First-principles data

Within PBEsol+DMFT, VNiSi (P3m1) is found to have a maximum PM-phase persistent d-shell moment of 0.688 μB and a highest instantaneous on-site magnetic moment of the d electrons of 2.035 μB.
Within v2-sregTM, Pt substituting for Rh in Ca2RhNiGe2 (P-4m2) (1 in 4) is found to have a near-Fermi-level density of states (DOS, window half-width ≈ 0.4 eV) of 0.764 states/eV per atom.
Co3SiGe2 (P-3m1, trigonal) was studied in r2SCAN, where its net magnetization equals 0.46 μ_B/atom.
Within PBEsol, a film with its surfaces parallel to the (10-10) planes of LaPtPdIn (about 8 Å thick, with Ce for the outermost La) is found to have a net magnetization of 0.11 μ_B/atom.
A neutral Bi monovacancy (V_Bi) in BaCuBi (P-6m2, hexagonal) (24-atom cell) was studied in r2SCAN, where its near-Fermi-level density of states (DOS, window half-width ≈ 0.4 eV) equals 0.435 states/eV per atom.
A neutral La vacancy in La2Au3ZnGa4 (P-4m2) (30-atom cell) was studied in HSE12, where its near-Fermi-level density of states (DOS, window half-width ≈ 0.4 eV) equals 0.354 states/eV per atom.
Substitutional Ti on the Y site (Ti_Y) in KYIn2Cl6 (R3, rhombohedral) (1 in 4) was studied in SevenNet-l3i5 (machine-learned potential), where its substitution energy E_sub equals 2.89 eV.
Within HSE06, the (101) facet of hafnium germanate (HfGeO4) (I41/a, tetragonal) (8.8 Å film) is found to have a calculated E_g of 5.01 eV.
Within PBEsol, the (110) Ag2GeS2Se surface (Cmc21, orthorhombic) (18.0 Å film) is found to have a calculated E_g^dir of 0.708 eV.
Y2SSe2 (Cmcm, orthorhombic) was studied in HSE06, where its calculated largest gap near E_F equals 1.296 eV and its calculated energy separation between the highest filled and lowest empty states equals 1.296 eV.
Within r²SCAN+rVV10, an ultrathin sheet of ordered Ge0.4Si0.6C (Imm2, orthorhombic) (2 layers) is found to have a near-Fermi-level density of states (DOS, window half-width ≈ 0.2 eV) of 0.133 states/eV per atom.
Substitutional In on the Sn site (In_Sn) in ordered Sn0.25Ge0.75Se0.25Te0.75 (Pm, monoclinic) (1 in 4) was studied in r²SCAN+rVV10, where its calculated energy separation between the highest filled and lowest empty states equals 0.000 eV.
ScCu2O4 (I41/a, tetragonal) was studied in r²SCAN+D3(BJ)-ATM, where its near-Fermi-level density of states (DOS, window half-width ≈ 0.4 eV) equals 0.254 states/eV per atom, its DOS spin polarization near E_F equals 89.49 % and its maximum local spin moment equals 0.340 μB.
Within HSE06, an ultrathin sheet of Pb3CdSSe3 (Imm2, orthorhombic) (2 layers) is found to have an electron effective mass m* of 0.24 m0.
ordered InBiS0.5Se0.5Te2 (Cm, monoclinic) was studied in r²SCAN+D3(BJ), where its volume per atom equals 31.0 Å³ per atom.
A neutral Ir monovacancy (V_Ir) in B2 ScIr (32-atom cell) was studied in r2SCAN (remark: doubtful: the moment doesn't fit the electron count, so bands are partly filled on this k-mesh), where its net spin magnetization integrated over the cell equals 1.374 μB and its maximum local spin moment equals 0.054 μB.
Within PBEsol, Sc substituting for Y in YRhZn4 (F-43m) (1 in 4) is found to have a substitution energy E_sub of -0.04 eV.
Within PBEsol+D3(BJ), InAlS3 (Cmc21, orthorhombic) is found to have a volume per atom of 21.3 Å³ per atom.
Within r2SCAN, a neutral native Pt interstitial (Pt_i) in Pt3Ag3Te8 (R-3m, rhombohedral) (28-atom cell) is found to have a maximum host-atom displacement Δr_max of 2.401 Å.
Within PBEsol, Ba2AgCuO4 (P4/mmm, tetragonal) is found to have a near-Fermi-level density of states (DOS, window half-width ≈ 0.4 eV) of 0.309 states/eV per atom, a VRH shear modulus G of 53.78 GPa, a Young's modulus E in the Hill approximation of 137.6 GPa, a C11 of 221.5 GPa, a C12 of 88.15 GPa and a C13 of 51.32 GPa.
A neutral native Mg interstitial (Mg_i) in MgY5Sc4 (P4/mmm, tetragonal) (40-atom cell, from the pure elements) was studied in r2SCAN (remark: doubtful: it includes the strain energy of another functional's geometry), where its energy of formation equals 1.84 eV.
Ti4Rh2Pt2CuAg3Al4 (I-42m) was studied in HSE06, where its near-Fermi-level density of states (DOS, window half-width ≈ 0.4 eV) equals 0.443 states/eV per atom and its mixing energy relative to Ti2RhPtCu2Al2 and Ti2RhPtAg2Al2 in the P-4m2 structure equals 4.158 meV atom⁻¹.
the (010) Cu2GeS2Se surface (Imm2, orthorhombic) (11.2 Å film) was studied in HISS, where its calculated E_g^dir equals 1.224 eV.
Hf2In4Ga (P4/mbm, tetragonal) was studied in LDA, where its near-Fermi-level density of states (DOS, window half-width ≈ 0.4 eV) equals 0.488 states/eV per atom.
Within PBEsol, Zr4SnC2Sb (P-6m2, hexagonal) is found to have a near-Fermi-level density of states (DOS, window half-width ≈ 0.4 eV) of 0.415 states/eV per atom.
the (001) VCoSi surface (Pnma, orthorhombic) (10.1 Å film) was studied in BLYP, where its near-Fermi-level density of states (DOS, window half-width ≈ 0.2 eV) equals 1.072 states/eV per atom.
Within r2SCAN, ordered Ta0.6Nb0.4C (Immm, orthorhombic) is found to have a near-Fermi-level density of states (DOS, window half-width ≈ 0.4 eV) of 0.330 states/eV per atom.
Within EV93, substitutional Co on the Mg site (Co_Mg) in ilmenite-type magnesium metagermanate (1 in 8) is found to have a net spin magnetization integrated over the cell of 3.002 μB and a maximum local spin moment of 2.617 μB.
Within PET-OMat-S (machine-learned potential), CuTa2O6 (P-1) is found to have a VRH shear modulus G of 54.74 GPa, a Young's modulus E in the Hill approximation of 139.7 GPa, a maximum phonon frequency at Γ (simulation cell) of 830.8 cm⁻¹, a ν (Hill average) of 0.276, a longitudinal wave speed c_L in a polycrystal of 4.866 km s⁻¹ and a S-wave velocity of the polycrystalline material of 2.705 km s⁻¹.
Mg5LaAg4 (P4/mmm, tetragonal) was studied in r2SCAN, where its cell length a equals 3.310 Å, its c equals 18.59 Å, its mass density equals 5.642 g/cm3, its mean nearest-neighbour (NN) spacing equals 2.905 Å and its smallest interatomic separation equals 2.854 Å.
Within r2SCAN, the (001) MgLaSn surface (I4/mmm, tetragonal) (8.2 Å film) is found to have a mean nearest-neighbour (NN) spacing of 3.192 Å, a height difference between the highest and lowest nuclei in the film of 5.302 Å and a smallest interatomic separation of 3.150 Å.
Within HSE06, substitutional W on the Cu site (W_Cu) in orthorhombic SrCuO2 (12.5% W) (remark: doubtful: the cells may differ in a second way, such as a distortion that only some of them made, so their differences needn't come from the stated change) is found to have a near-Fermi-level density of states (DOS, window half-width ≈ 0.4 eV) of 0.109 states/eV per atom.